Calculated properties

Crystal; Case; Method; Remark; Energy relative to the polar form [meV per 4-atom cell]
an SnS-type monolayer of GeSe; at +2% strain along the armchair axis with the other axis held, in a form that is relaxed from a start with the two planes slid opposite ways, and the metals close together between the chalcogens, on the polar form's lattice; DFT-LDA; not checked against measurements; 103.59